Relaxed structures from a DFT study of N at the Σ13 (510)[001] symmetric tilt grain boundary in bcc W

They can include metastable forms and reference structures, such as a clean host or a free molecule. Learned potentials proposed many of the starting structures, and made any amorphous part.

A periodic cell (1 N and 126 W atoms), relaxed in r2SCAN with the first 18 atoms held:
127
Lattice="4.7535 8.0794 0 -4.7535 8.0794 0 0 0 26.6364" pbc="T T T"
W -0.792 2.791 0
W -0.792 6.003 0
W 2.376 6.003 0
W -2.376 10.87 0
W 0.792 10.87 0
W 0.792 14.082 0
W -2.376 7.832 1.284
W 0.792 7.831 1.284
W 3.961 7.832 1.284
W -2.376 4.611 1.627
W 0.792 4.61 1.627
W -0.792 12.69 1.627
W -2.376 4.611 25.009
W 0.792 4.61 25.009
W -0.792 12.69 25.009
W -2.376 7.832 25.352
W 0.792 7.831 25.352
W 3.961 7.832 25.352
W 0.791 1.627 2.241
W -0.794 9.706 2.242
W 2.375 9.706 2.241
W -0.793 6.511 2.995
W 2.376 6.511 2.994
W 0.792 14.591 2.994
W -0.793 3.424 3.497
W -2.377 11.503 3.497
W 0.792 11.503 3.498
W -2.378 8.421 4.201
W 0.792 8.421 4.201
W 3.96 8.422 4.2
W -2.377 5.281 4.781
W 0.792 5.28 4.781
W -0.792 13.36 4.781
W 0.791 2.194 5.382
W -0.793 10.273 5.382
W 2.375 10.274 5.382
W -3.963 7.157 6.027
W -0.793 7.156 6.026
W 2.376 7.157 6.027
W -0.793 4.052 6.637
W 2.376 4.053 6.642
W 0.791 12.132 6.642
W -2.378 9.031 7.254
W 0.793 9.031 7.254
W 3.961 9.029 7.253
W -2.378 5.911 7.891
W 0.793 5.911 7.891
W -0.792 13.989 7.893
W 0.792 2.823 8.502
W -0.793 10.899 8.501
W 2.375 10.903 8.502
W -3.965 7.766 9.08
W -0.793 7.77 9.074
W 2.379 7.766 9.079
W -0.792 4.68 9.77
W 2.38 4.676 9.784
W 0.79 12.756 9.784
W -0.793 1.593 10.291
W -2.379 9.674 10.299
W 0.793 9.674 10.299
W -2.385 6.5 11
W 0.8 6.5 10.999
W -0.793 14.561 11.025
W 0.792 3.496 11.667
W -0.791 11.568 11.67
W 2.379 11.575 11.666
W -3.974 8.347 12.021
W 2.383 8.348 12.02
W -0.794 8.354 12.014
W -0.791 5.386 12.991
W -0.791 2.066 13.291
W 2.408 5.355 13.305
W -2.383 10.185 13.306
W 0.802 10.184 13.306
W 0.759 13.431 13.307
W -3.937 8.323 14.593
W 2.365 8.323 14.592
W -0.787 8.374 14.587
W -0.788 11.553 14.949
W 0.779 3.494 14.956
N -0.788 5.005 14.994
W 2.399 11.572 14.957
W -2.339 6.435 15.576
W 0.767 6.436 15.574
W -0.786 14.544 15.571
W -0.789 1.558 16.321
W -2.372 9.643 16.321
W 0.794 9.642 16.32
W 2.384 4.65 16.845
W 0.792 12.729 16.845
W -0.789 4.611 17.029
W -3.956 7.734 17.533
W -0.789 7.732 17.549
W 2.378 7.734 17.533
W 0.803 2.781 18.14
W -0.79 10.872 18.121
W 2.37 10.86 18.14
W -0.789 13.967 18.727
W -2.383 5.889 18.752
W 0.806 5.889 18.751
W -2.37 8.999 19.373
W 0.792 8.999 19.373
W 3.964 8.999 19.377
W -0.79 4.02 20.029
W -2.371 12.107 19.995
W 0.791 12.106 19.995
W -3.964 7.138 20.605
W -0.79 7.138 20.61
W 2.383 7.138 20.605
W -0.791 10.254 21.25
W 0.794 2.174 21.253
W 2.377 10.253 21.253
W -2.376 5.265 21.856
W 0.796 5.265 21.856
W -0.79 13.346 21.852
W -2.375 8.407 22.434
W 0.794 8.407 22.434
W 3.963 8.406 22.432
W -0.791 3.412 23.147
W -2.375 11.494 23.138
W 0.793 11.494 23.138
W -0.791 6.503 23.641
W 2.379 6.505 23.641
W 0.792 14.584 23.641
W 0.791 1.621 24.395
W -0.794 9.701 24.395
W 2.374 9.701 24.394

A periodic cell (1 N and 126 W atoms), relaxed in r2SCAN with the first 18 atoms held:
127
Lattice="4.7535 8.0794 0 -4.7535 8.0794 0 0 0 26.6364" pbc="T T T"
W -0.792 2.791 0
W -0.792 6.003 0
W 2.376 6.003 0
W -2.376 10.87 0
W 0.792 10.87 0
W 0.792 14.082 0
W -2.376 7.832 1.284
W 0.792 7.831 1.284
W 3.961 7.832 1.284
W -2.376 4.611 1.627
W 0.792 4.61 1.627
W -0.792 12.69 1.627
W -2.376 4.611 25.009
W 0.792 4.61 25.009
W -0.792 12.69 25.009
W -2.376 7.832 25.352
W 0.792 7.831 25.352
W 3.961 7.832 25.352
W 0.791 1.624 2.24
W -0.793 9.704 2.239
W 2.375 9.703 2.239
W -0.792 6.505 2.994
W 2.376 6.506 2.993
W 0.792 14.586 2.993
W -0.793 3.418 3.494
W -2.378 11.498 3.494
W 0.792 11.497 3.497
W -2.378 8.414 4.2
W 0.791 8.413 4.199
W 3.96 8.413 4.2
W -2.377 5.271 4.779
W 0.792 5.271 4.781
W -0.792 13.35 4.779
W 0.791 2.183 5.382
W -0.794 10.261 5.38
W 2.376 10.262 5.38
W -3.962 7.146 6.025
W -0.794 7.145 6.024
W 2.376 7.145 6.024
W -0.793 4.038 6.634
W 2.376 4.038 6.634
W 0.792 12.116 6.636
W -2.379 9.014 7.254
W 0.792 9.012 7.252
W 3.963 9.014 7.254
W -2.383 5.897 7.885
W 0.793 5.898 7.892
W -0.786 13.977 7.885
W 0.791 2.803 8.505
W -0.79 10.881 8.492
W 2.372 10.88 8.492
W -3.962 7.751 9.079
W -0.799 7.751 9.075
W 2.381 7.751 9.075
W -0.815 4.653 9.741
W 2.399 4.653 9.74
W 0.792 12.733 9.781
W -0.795 1.573 10.3
W 0.792 9.647 10.301
W -2.376 9.651 10.3
W 0.792 6.43 11.026
W -2.378 6.473 11.012
W -0.79 14.552 11.012
W 0.794 3.522 11.671
W -0.792 11.538 11.654
W 2.377 11.539 11.653
W -3.963 8.346 12.027
W -0.801 8.344 12.021
W 2.382 8.345 12.021
N 0.792 5.3 12.719
W -0.794 2.111 13.327
W -2.374 10.19 13.327
W 0.793 10.154 13.322
W 0.791 13.37 13.269
W -1.065 5.539 13.379
W 2.649 5.537 13.375
W -3.959 8.328 14.597
W -0.796 8.296 14.601
W 2.385 8.296 14.601
W 0.793 3.465 15.023
W -0.785 11.55 14.973
W 2.373 11.551 14.972
W -2.401 6.471 15.653
W 0.795 6.492 15.699
W -0.762 14.55 15.652
W -0.783 1.574 16.328
W -2.382 9.653 16.329
W 0.794 9.66 16.329
W -0.795 4.663 16.862
W 2.383 4.663 16.862
W 0.793 12.731 16.868
W -3.959 7.751 17.56
W -0.787 7.758 17.558
W 2.376 7.758 17.558
W 0.793 2.807 18.14
W -0.793 10.883 18.134
W 2.379 10.884 18.134
W -2.375 5.896 18.755
W 0.795 5.895 18.762
W -0.789 13.976 18.754
W -2.376 9.018 19.382
W 0.794 9.016 19.38
W 3.963 9.018 19.381
W -0.791 4.04 19.999
W -2.375 12.119 19.999
W 0.794 12.116 19.997
W -3.961 7.146 20.611
W -0.792 7.148 20.613
W 2.378 7.148 20.613
W 0.792 2.184 21.256
W -0.792 10.264 21.257
W 2.377 10.264 21.256
W -2.376 5.271 21.859
W 0.793 5.27 21.86
W -0.791 13.351 21.859
W -2.375 8.415 22.437
W 0.793 8.414 22.435
W 3.962 8.415 22.438
W -0.791 3.418 23.141
W -2.376 11.497 23.141
W 0.793 11.497 23.141
W -0.791 6.507 23.643
W 2.378 6.507 23.643
W 0.794 14.587 23.643
W 0.791 1.625 24.398
W -0.793 9.703 24.398
W 2.375 9.703 24.397

A periodic cell (1 N and 126 W atoms), relaxed in r2SCAN with the first 18 atoms held:
127
Lattice="4.7535 8.0794 0 -4.7535 8.0794 0 0 0 26.6364" pbc="T T T"
W -0.792 2.791 0
W -0.792 6.003 0
W 2.376 6.003 0
W -2.376 10.87 0
W 0.792 10.87 0
W 0.792 14.082 0
W -2.376 7.832 1.284
W 0.792 7.831 1.284
W 3.961 7.832 1.284
W -2.376 4.611 1.627
W 0.792 4.61 1.627
W -0.792 12.69 1.627
W -2.376 4.611 25.009
W 0.792 4.61 25.009
W -0.792 12.69 25.009
W -2.376 7.832 25.352
W 0.792 7.831 25.352
W 3.961 7.832 25.352
W 0.791 1.624 2.249
W -0.793 9.704 2.247
W 2.375 9.704 2.246
W -0.792 6.507 3.001
W 2.376 6.507 3.001
W 0.792 14.585 3
W -0.793 3.419 3.504
W -2.377 11.498 3.504
W 0.792 11.497 3.506
W -2.377 8.413 4.209
W 0.792 8.412 4.21
W 3.961 8.413 4.209
W -2.377 5.273 4.792
W 0.792 5.271 4.791
W -0.792 13.352 4.791
W 0.791 2.182 5.392
W -0.793 10.263 5.392
W 2.375 10.263 5.393
W -3.963 7.146 6.04
W -0.793 7.145 6.041
W 2.375 7.146 6.043
W -0.792 4.038 6.653
W 2.377 4.039 6.652
W 0.792 12.12 6.653
W -2.378 9.015 7.27
W 0.792 9.014 7.269
W 3.962 9.014 7.268
W -2.376 5.896 7.911
W 0.792 5.896 7.909
W -0.792 13.976 7.909
W 0.79 2.808 8.51
W -0.792 10.885 8.513
W 2.375 10.884 8.516
W -3.962 7.748 9.099
W -0.79 7.744 9.102
W 2.374 7.747 9.11
W -0.793 4.658 9.798
W 2.376 4.659 9.799
W 0.796 12.739 9.8
W -0.795 1.573 10.314
W -2.375 9.65 10.318
W 0.792 9.653 10.313
W 0.786 6.441 11.033
W -0.794 14.54 11.045
W -2.371 6.464 11.056
W 0.794 3.469 11.671
W -0.788 11.557 11.67
W 2.382 11.555 11.681
W -3.969 8.329 12.034
W 2.352 8.325 12.043
W -0.805 8.359 12.029
W -0.798 2.086 13.318
W 2.415 5.33 13.316
W -0.751 5.355 13.325
N 0.933 6.787 13.321
W -2.377 10.177 13.318
W 0.785 10.218 13.318
W 0.811 13.389 13.318
W -3.961 8.331 14.601
W 2.357 8.325 14.593
W -0.799 8.361 14.606
W 0.795 3.469 14.965
W -0.785 11.557 14.965
W 2.385 11.553 14.957
W 0.79 6.442 15.604
W -2.365 6.465 15.577
W -0.787 14.542 15.588
W -0.791 1.572 16.322
W -2.371 9.651 16.318
W 0.795 9.653 16.324
W -0.791 4.658 16.838
W 2.379 4.66 16.835
W 0.799 12.739 16.836
W -3.958 7.747 17.536
W -0.787 7.744 17.534
W 2.378 7.747 17.527
W 0.792 2.808 18.125
W -0.789 10.885 18.122
W 2.377 10.885 18.12
W -2.373 5.896 18.724
W 0.796 5.895 18.727
W -0.789 13.975 18.726
W -2.376 9.015 19.366
W 0.795 9.014 19.367
W 3.965 9.013 19.368
W -0.789 4.038 19.983
W -2.374 12.118 19.983
W 0.795 12.12 19.983
W -3.96 7.146 20.596
W -0.79 7.145 20.595
W 2.378 7.146 20.594
W 0.793 2.183 21.244
W -0.792 10.263 21.244
W 2.377 10.263 21.244
W -2.375 5.272 21.845
W 0.794 5.271 21.846
W -0.79 13.351 21.846
W -2.376 8.413 22.427
W 0.793 8.412 22.426
W 3.963 8.413 22.427
W -0.791 3.419 23.132
W -2.375 11.498 23.132
W 0.794 11.497 23.131
W -0.791 6.507 23.636
W 2.378 6.508 23.635
W 0.794 14.585 23.636
W 0.791 1.623 24.389
W -0.793 9.703 24.391
W 2.375 9.703 24.391

A periodic cell (1 N and 126 W atoms), relaxed in r2SCAN with the first 18 atoms held:
127
Lattice="4.7535 8.0794 0 -4.7535 8.0794 0 0 0 26.6364" pbc="T T T"
W -0.792 2.791 0
W -0.792 6.003 0
W 2.376 6.003 0
W -2.376 10.87 0
W 0.792 10.87 0
W 0.792 14.082 0
W -2.376 7.832 1.284
W 0.792 7.831 1.284
W 3.961 7.832 1.284
W -2.376 4.611 1.627
W 0.792 4.61 1.627
W -0.792 12.69 1.627
W -2.376 4.611 25.009
W 0.792 4.61 25.009
W -0.792 12.69 25.009
W -2.376 7.832 25.352
W 0.792 7.831 25.352
W 3.961 7.832 25.352
W 0.792 1.624 2.241
W -0.794 9.704 2.241
W 2.375 9.703 2.242
W -0.793 6.507 2.996
W 2.376 6.507 2.996
W 0.793 14.586 2.996
W -0.793 3.418 3.499
W -2.377 11.498 3.497
W 0.791 11.498 3.499
W -2.377 8.414 4.203
W 0.791 8.413 4.202
W 3.961 8.413 4.201
W -2.377 5.272 4.78
W 0.792 5.272 4.782
W -0.792 13.351 4.783
W 0.79 2.183 5.381
W -0.793 10.262 5.381
W 2.375 10.262 5.384
W -3.962 7.144 6.03
W -0.793 7.144 6.03
W 2.376 7.146 6.031
W -0.793 4.037 6.642
W 2.376 4.041 6.639
W 0.792 12.116 6.642
W -2.377 9.017 7.259
W 0.793 9.013 7.255
W 3.96 9.013 7.255
W -2.377 5.892 7.892
W 0.792 5.895 7.896
W -0.793 13.974 7.896
W 0.788 2.809 8.496
W -0.791 10.888 8.496
W 2.375 10.879 8.501
W -3.965 7.749 9.081
W -0.79 7.749 9.081
W 2.376 7.742 9.09
W -0.793 4.654 9.78
W 2.377 4.659 9.781
W 0.793 12.733 9.781
W -0.798 1.576 10.297
W -2.378 9.671 10.29
W 0.796 9.656 10.297
W -2.377 6.395 10.989
W 0.785 6.456 11.039
W -0.786 14.536 11.04
W 0.771 3.477 11.659
W 2.377 11.53 11.693
W -0.771 11.556 11.659
W -3.936 8.31 11.98
W -0.821 8.309 11.98
W 2.373 8.3 12.034
W -0.782 2.046 13.318
W -0.778 5.243 13.322
W 2.375 5.417 13.32
N -2.378 8.315 13.317
W 0.783 10.125 13.318
W -2.376 10.348 13.318
W 0.775 13.323 13.329
W 2.381 8.301 14.601
W -3.933 8.312 14.655
W -0.818 8.31 14.654
W 2.379 11.528 14.945
W 0.773 3.476 14.977
W -0.768 11.553 14.977
W -2.374 6.397 15.645
W 0.789 6.459 15.595
W -0.782 14.537 15.595
W -0.796 1.575 16.339
W -2.375 9.669 16.346
W 0.799 9.654 16.339
W -0.792 4.654 16.855
W 2.378 4.659 16.854
W 0.795 12.733 16.855
W 2.378 7.741 17.545
W -3.962 7.749 17.555
W -0.787 7.748 17.554
W 0.79 2.809 18.139
W -0.789 10.887 18.14
W 2.377 10.879 18.135
W -2.375 5.891 18.744
W 0.795 5.895 18.74
W -0.79 13.974 18.739
W -2.375 9.016 19.377
W 0.795 9.012 19.38
W 3.962 9.012 19.381
W -0.792 4.037 19.994
W 2.378 4.041 19.997
W 0.794 12.116 19.994
W -3.961 7.143 20.606
W -0.792 7.144 20.606
W 2.378 7.146 20.605
W 0.791 2.183 21.255
W -0.792 10.262 21.255
W 2.376 10.262 21.252
W -2.375 5.271 21.856
W 0.793 5.272 21.854
W -0.791 13.351 21.854
W -2.376 8.414 22.433
W 0.792 8.413 22.434
W 3.962 8.413 22.434
W -0.791 3.418 23.138
W -2.376 11.498 23.139
W 0.793 11.497 23.138
W -0.792 6.508 23.641
W 2.377 6.507 23.64
W 0.793 14.586 23.64
W 0.791 1.623 24.396
W -0.794 9.703 24.397
W 2.375 9.703 24.395

A periodic cell (1 N and 126 W atoms), relaxed in r2SCAN with the first 18 atoms held:
127
Lattice="4.7535 8.0794 0 -4.7535 8.0794 0 0 0 26.6364" pbc="T T T"
W -0.792 2.791 0
W -0.792 6.003 0
W 2.376 6.003 0
W -2.376 10.87 0
W 0.792 10.87 0
W 0.792 14.082 0
W -2.376 7.832 1.284
W 0.792 7.831 1.284
W 3.961 7.832 1.284
W -2.376 4.611 1.627
W 0.792 4.61 1.627
W -0.792 12.69 1.627
W -2.376 4.611 25.009
W 0.792 4.61 25.009
W -0.792 12.69 25.009
W -2.376 7.832 25.352
W 0.792 7.831 25.352
W 3.961 7.832 25.352
W 0.792 1.619 2.244
W -0.793 9.697 2.246
W 2.375 9.698 2.244
W -0.792 6.495 2.998
W 2.377 6.493 2.997
W 0.792 14.573 2.997
W -0.793 3.404 3.5
W -2.377 11.483 3.501
W 0.792 11.483 3.501
W -2.376 8.39 4.207
W 0.791 8.39 4.207
W 3.961 8.391 4.206
W -2.376 5.247 4.786
W 0.792 5.247 4.786
W -0.792 13.327 4.788
W 0.793 2.154 5.386
W -0.793 10.233 5.389
W 2.375 10.234 5.386
W -3.961 7.113 6.035
W -0.793 7.111 6.039
W 2.376 7.113 6.035
W -0.792 3.999 6.645
W -2.376 12.081 6.648
W 0.791 12.08 6.648
W -2.375 8.974 7.268
W 0.791 8.974 7.268
W 3.962 8.974 7.263
W -2.377 5.85 7.9
W 0.793 5.85 7.9
W -0.792 13.933 7.901
W 0.796 2.752 8.506
W -0.793 10.832 8.516
W 2.372 10.832 8.506
W -3.961 7.702 9.095
W -0.793 7.697 9.109
W 2.377 7.703 9.094
W -0.792 4.597 9.777
W 2.385 4.606 9.78
W 0.785 12.686 9.781
W -0.792 1.511 10.302
W -2.359 9.578 10.332
W 0.774 9.579 10.332
W -2.39 6.402 11.009
W 0.807 6.401 11.01
W -0.792 14.491 11.043
W 0.81 3.392 11.627
W 2.361 11.473 11.628
W -0.791 11.511 11.672
W -3.968 8.267 12.046
W 2.379 8.269 12.044
W -0.793 8.203 12.103
W -0.79 5.19 13.06
W -0.791 2.065 13.298
W 2.391 5.288 13.307
W -2.389 10.164 13.306
W 0.807 10.166 13.306
W 0.779 13.37 13.313
N -0.792 6.833 14.056
W -3.945 8.379 14.619
W 2.368 8.377 14.617
W -0.789 8.656 14.741
W 0.789 3.523 14.927
W -0.788 11.636 14.928
W 2.388 11.601 14.928
W -2.331 6.498 15.536
W 0.757 6.497 15.533
W -0.786 14.593 15.576
W -0.79 1.619 16.326
W -2.417 9.74 16.379
W 0.838 9.74 16.378
W 2.376 4.703 16.827
W 0.797 12.782 16.828
W -0.79 4.69 16.87
W -3.965 7.783 17.545
W -0.79 7.791 17.542
W 2.385 7.782 17.544
W 0.782 2.859 18.138
W -0.791 10.942 18.138
W 2.39 10.938 18.137
W -2.376 5.94 18.719
W 0.798 5.94 18.719
W -0.789 14.01 18.719
W 3.963 9.047 19.375
W -2.376 9.051 19.378
W 0.796 9.051 19.378
W -0.791 4.075 19.995
W 2.378 4.077 19.991
W 0.795 12.156 19.991
W -3.96 7.174 20.599
W -0.791 7.175 20.597
W 2.379 7.174 20.599
W 0.792 2.211 21.248
W -0.791 10.291 21.248
W 2.377 10.29 21.249
W -2.376 5.297 21.848
W 0.795 5.297 21.847
W -0.79 13.376 21.847
W -2.376 8.435 22.43
W 0.793 8.434 22.431
W 3.963 8.434 22.429
W -0.791 3.434 23.136
W -2.376 11.512 23.134
W 0.794 11.512 23.134
W -0.792 6.521 23.636
W 2.378 6.519 23.637
W 0.793 14.598 23.637
W 0.791 1.63 24.392
W -0.794 9.709 24.394
W 2.375 9.709 24.393

A periodic cell (1 N and 125 W atoms), relaxed in r2SCAN with the first 18 atoms held:
126
Lattice="4.7535 8.0794 0 -4.7535 8.0794 0 0 0 26.6364" pbc="T T T"
W -0.792 2.791 0
W -0.792 6.003 0
W 2.376 6.003 0
W -2.376 10.87 0
W 0.792 10.87 0
W 0.792 14.082 0
W -2.376 7.832 1.284
W 0.792 7.831 1.284
W 3.961 7.832 1.284
W -2.376 4.611 1.627
W 0.792 4.61 1.627
W -0.792 12.69 1.627
W -2.376 4.611 25.009
W 0.792 4.61 25.009
W -0.792 12.69 25.009
W -2.376 7.832 25.352
W 0.792 7.831 25.352
W 3.961 7.832 25.352
W 0.791 1.627 2.262
W -0.793 9.707 2.262
W 2.375 9.706 2.262
W -0.793 6.514 3.01
W 2.375 6.513 3.01
W 0.791 14.59 3.006
W -0.794 3.427 3.521
W -2.378 11.506 3.521
W 0.791 11.506 3.524
W -2.377 8.423 4.224
W 0.791 8.423 4.227
W 3.958 8.423 4.223
W -2.377 5.282 4.811
W 0.791 5.283 4.812
W -0.795 13.361 4.811
W 0.79 2.198 5.416
W -0.792 10.278 5.418
W 2.371 10.277 5.418
W -3.963 7.152 6.04
W -0.791 7.158 6.064
W 2.371 7.158 6.064
W -0.789 4.052 6.69
W 2.369 4.053 6.689
W 0.79 12.129 6.684
W -2.37 9.043 7.291
W 0.791 9.031 7.303
W 3.951 9.042 7.291
W -2.367 5.9 7.942
W -0.805 13.979 7.943
W 0.79 5.917 7.955
W 0.79 2.828 8.565
W -0.806 10.908 8.568
W 2.386 10.907 8.567
W -3.965 7.731 8.98
W -0.81 7.764 9.14
W 2.389 7.763 9.14
W -0.811 4.699 9.859
W 2.391 4.7 9.858
W 0.79 12.8 9.862
W 0.789 9.701 10.319
W -0.711 1.537 10.423
W -2.466 9.619 10.422
N -3.965 8.122 10.978
W 0.788 6.483 11.081
W -2.486 6.622 11.225
W -0.688 14.701 11.229
W 0.792 3.536 11.728
W -0.795 11.593 11.702
W 2.378 11.593 11.702
W -0.733 8.374 12.054
W 2.303 8.373 12.056
W -0.784 2.087 13.301
W -0.798 5.307 13.326
W 2.382 5.308 13.326
W -2.382 10.17 13.303
W 0.793 10.179 13.331
W 0.792 13.312 13.368
W -3.956 8.236 14.344
W -0.796 8.323 14.587
W 2.398 8.324 14.588
W 0.796 3.44 14.929
W -0.802 11.524 14.948
W 2.396 11.523 14.948
W -2.384 6.448 15.521
W 0.8 6.449 15.546
W -0.771 14.527 15.521
W -0.758 1.536 16.27
W -2.402 9.614 16.269
W 0.797 9.636 16.311
W -0.786 4.647 16.805
W 2.378 4.645 16.805
W 0.796 12.728 16.807
W -3.957 7.733 17.452
W -0.791 7.734 17.503
W 2.384 7.733 17.504
W 0.795 2.788 18.087
W -0.793 10.873 18.092
W 2.384 10.873 18.092
W -2.373 5.885 18.693
W 0.797 5.886 18.696
W -0.786 13.964 18.693
W -2.375 9.002 19.334
W 0.796 9.002 19.346
W 3.967 9.002 19.335
W -0.789 4.03 19.956
W -2.374 12.109 19.957
W 0.795 12.108 19.959
W -3.959 7.136 20.56
W -0.79 7.136 20.573
W 2.38 7.137 20.573
W 0.794 2.175 21.221
W -0.792 10.256 21.221
W 2.379 10.256 21.221
W -2.375 5.267 21.828
W 0.795 5.267 21.828
W -0.789 13.346 21.828
W -2.376 8.407 22.409
W 0.794 8.406 22.411
W 3.964 8.407 22.41
W -0.79 3.416 23.116
W -2.375 11.495 23.117
W 0.794 11.495 23.119
W -0.791 6.505 23.627
W 2.379 6.504 23.627
W 0.794 14.585 23.623
W 0.791 1.621 24.376
W -0.793 9.7 24.374
W 2.376 9.7 24.375

A periodic cell (1 N and 126 W atoms), relaxed in r2SCAN with the first 18 atoms held:
127
Lattice="4.7535 8.0794 0 -4.7535 8.0794 0 0 0 26.6364" pbc="T T T"
W -0.792 2.791 0
W -0.792 6.003 0
W 2.376 6.003 0
W -2.376 10.87 0
W 0.792 10.87 0
W 0.792 14.082 0
W -2.376 7.832 1.284
W 0.792 7.831 1.284
W 3.961 7.832 1.284
W -2.376 4.611 1.627
W 0.792 4.61 1.627
W -0.792 12.69 1.627
W -2.376 4.611 25.009
W 0.792 4.61 25.009
W -0.792 12.69 25.009
W -2.376 7.832 25.352
W 0.792 7.831 25.352
W 3.961 7.832 25.352
W 0.791 1.625 2.233
W -0.794 9.703 2.237
W 2.375 9.703 2.236
W -0.792 6.506 2.992
W 2.376 6.506 2.991
W 0.792 14.586 2.993
W -0.793 3.418 3.492
W -2.377 11.497 3.492
W 0.792 11.497 3.493
W -2.377 8.413 4.196
W 0.791 8.413 4.197
W 3.96 8.414 4.196
W -2.378 5.272 4.775
W 0.792 5.271 4.774
W -0.792 13.351 4.775
W 0.791 2.182 5.365
W -0.793 10.263 5.375
W 2.375 10.263 5.375
W -3.962 7.146 6.022
W -0.794 7.148 6.021
W 2.376 7.147 6.021
W -0.796 4.04 6.629
W -2.374 12.119 6.629
W 0.792 12.119 6.635
W -2.376 9.013 7.246
W 3.959 9.013 7.247
W 0.792 9.014 7.25
W -2.383 5.899 7.884
W 0.792 5.901 7.872
W -0.787 13.979 7.884
W 0.792 2.796 8.453
W -0.788 10.884 8.491
W 2.371 10.884 8.492
W -3.963 7.751 9.082
W -0.791 7.751 9.079
W 2.375 7.751 9.08
W -0.806 4.67 9.752
W 2.391 4.671 9.75
W 0.791 12.745 9.782
W -0.803 1.562 10.286
W -2.369 9.642 10.284
W 0.791 9.658 10.303
W -2.383 6.471 11.023
W 0.793 6.488 10.988
W -0.787 14.551 11.027
W 0.796 3.435 11.436
W -0.785 11.561 11.665
W 2.365 11.561 11.662
W -3.964 8.344 12.03
W -0.804 8.333 12.032
W 2.385 8.336 12.032
W -0.792 2.138 13.318
N 0.765 4.119 13.318
W 2.328 5.45 13.323
W -0.765 5.473 13.321
W -2.372 10.203 13.318
W 0.792 10.167 13.318
W 0.786 13.373 13.321
W -3.957 8.345 14.605
W -0.799 8.335 14.605
W 2.389 8.338 14.603
W -0.784 11.561 14.97
W 2.367 11.56 14.975
W 0.798 3.433 15.2
W -2.379 6.473 15.614
W 0.797 6.49 15.647
W -0.783 14.553 15.608
W 0.794 9.658 16.333
W -0.8 1.562 16.35
W -2.366 9.642 16.353
W -0.805 4.67 16.883
W 2.393 4.672 16.885
W 0.792 12.745 16.853
W -3.96 7.751 17.554
W -0.789 7.75 17.557
W 2.378 7.751 17.556
W -0.786 10.885 18.144
W 2.372 10.885 18.145
W 0.793 2.797 18.183
W -2.38 5.899 18.753
W 0.795 5.901 18.764
W -0.784 13.979 18.752
W -2.374 9.012 19.39
W 0.794 9.015 19.386
W 3.961 9.013 19.389
W -0.794 4.04 20.007
W -2.373 12.119 20.007
W 0.793 12.12 20.002
W -3.96 7.146 20.614
W -0.792 7.147 20.615
W 2.378 7.147 20.615
W 0.792 2.183 21.271
W -0.791 10.263 21.261
W 2.376 10.263 21.261
W -2.377 5.272 21.862
W 0.794 5.27 21.863
W -0.79 13.351 21.862
W -2.376 8.413 22.44
W 0.793 8.413 22.439
W 3.961 8.414 22.44
W -0.792 3.418 23.145
W -2.375 11.497 23.144
W 0.793 11.497 23.143
W -0.791 6.506 23.645
W 2.377 6.506 23.645
W 0.793 14.586 23.644
W 0.79 1.624 24.405
W -0.794 9.703 24.401
W 2.375 9.702 24.401

A slab (1 N and 126 W atoms), relaxed in r2SCAN with the first 18 atoms held:
127
Lattice="4.7535 8.0794 0 -4.7535 8.0794 0 0 0 38.36" pbc="T T F"
W -2.377 4.613 16.933
W 0.791 4.613 16.933
W -0.793 12.692 16.933
W -2.377 7.829 17.267
W 0.791 7.829 17.267
W 3.96 7.829 17.267
W -0.793 2.79 18.548
W -2.377 10.868 18.548
W 0.791 10.869 18.548
W -0.793 6.005 18.559
W 2.375 6.005 18.559
W 0.791 14.084 18.559
W -2.377 7.837 19.839
W 0.791 7.836 19.839
W 3.96 7.837 19.839
W -2.377 4.613 20.189
W 0.791 4.613 20.189
W -0.793 12.692 20.189
N 0.822 7.481 5.676
W -0.73 8.363 6.447
W 2.343 8.434 6.417
W -3.952 8.357 6.506
W 2.553 11.277 7.014
W 0.611 3.602 7.079
W -0.81 11.464 7.105
W 0.808 6.382 7.482
W -2.375 6.601 7.543
W -0.788 14.678 7.564
W -2.398 9.674 8.138
W -0.747 1.549 8.198
W 0.784 9.652 8.171
W 0.787 12.724 8.747
W 2.409 4.645 8.757
W -0.831 4.671 8.806
W -3.945 7.738 9.436
W 2.375 7.749 9.394
W -0.803 7.754 9.399
W 0.796 2.795 10.06
W -0.795 10.872 10.083
W 2.376 10.869 10.066
W 0.794 5.898 10.644
W -2.394 5.894 10.663
W -0.787 13.967 10.651
W -2.374 9.01 11.265
W 0.789 9.008 11.256
W 3.961 9.002 11.268
W -0.796 4.035 11.906
W -2.377 12.117 11.902
W 0.789 12.112 11.904
W -3.962 7.145 12.512
W -0.793 7.145 12.501
W 2.376 7.146 12.502
W 0.792 2.18 13.164
W -0.793 10.256 13.172
W 2.375 10.257 13.165
W -2.377 5.27 13.767
W 0.791 5.272 13.763
W -0.793 13.35 13.762
W -2.377 8.41 14.336
W 0.792 8.408 14.335
W 3.959 8.411 14.339
W 0.791 11.496 15.048
W -0.793 3.419 15.052
W -2.378 11.498 15.051
W -0.792 6.505 15.549
W 2.375 6.504 15.551
W 0.791 14.582 15.554
W 0.792 1.623 16.306
W -0.793 9.703 16.311
W 2.375 9.702 16.307
W 0.792 1.625 20.809
W -0.793 9.704 20.812
W 2.375 9.704 20.81
W -0.793 6.515 21.559
W 2.375 6.515 21.56
W 0.792 14.595 21.561
W -0.793 3.424 22.066
W -2.378 11.505 22.066
W 0.791 11.504 22.065
W -2.377 8.418 22.772
W 0.791 8.418 22.773
W 3.96 8.416 22.772
W -2.378 5.278 23.351
W 0.791 5.278 23.35
W -0.793 13.358 23.35
W 0.79 2.188 23.958
W -0.793 10.267 23.961
W 2.377 10.267 23.959
W -3.962 7.155 24.612
W -0.793 7.153 24.604
W 2.375 7.155 24.61
W -0.793 4.038 25.207
W 2.375 4.04 25.206
W 0.792 12.118 25.204
W -2.376 9.019 25.84
W 0.79 9.019 25.842
W 3.961 9.019 25.841
W -2.38 5.904 26.46
W 0.793 5.904 26.459
W -0.793 13.989 26.463
W 0.796 2.792 27.083
W -0.792 10.887 27.089
W 2.373 10.874 27.084
W -3.962 7.763 27.707
W -0.796 7.773 27.688
W 2.377 7.765 27.704
W -0.793 4.653 28.299
W 2.382 4.668 28.302
W 0.786 12.746 28.296
W -0.795 1.537 28.94
W -2.358 9.617 28.93
W 0.777 9.621 28.934
W -2.369 6.537 29.581
W 0.773 6.542 29.567
W -0.791 14.598 29.616
W 0.825 3.412 30.171
W -0.789 11.523 30.248
W 2.349 11.505 30.182
W -3.95 8.422 30.812
W 2.362 8.409 30.811
W -0.795 8.452 30.839
W -0.739 5.036 31.339
W 2.187 5.406 31.275
W 0.93 13.47 31.263
W -0.808 2.243 31.854
W -2.382 10.172 31.86
W 0.809 10.164 31.86
